* GeCrTe3, freestanding sheet: HSE06 maximum local spin moment 3.287 μ_B
* LiTlI2 (P4/mmm): MACE-MPA-0 (machine-learned potential) volume 34 A^3/atom
* Pb2HfTiO6 (P4/mmm), at 20 GPa: r2SCAN calculated lowest direct bandgap 1.924 eV
* CdSnSbBi (R3m), +1.5% (0001) biaxial strain: PET-OMat-S (machine-learned potential) volume 39 A^3/atom
* GeTiO3 (R-3): r2SCAN+rVV10 (remark: doubtful: it includes the strain energy of another functional's geometry) formation energy from the elements -2.5 eV/atom
* MnIrB2P2 (P1): PBEsol volume 11 A^3/atom
* ZnCd2MgS4 (Pm): HSE06@PBE calculated bandgap 2.8 eV
* WNi2Ba3O9 (P63/mmc): PBE+U calculated k-mesh bandgap (can be wider than the actual bandgap, values under 0.1 eV given as 0) 0.00 eV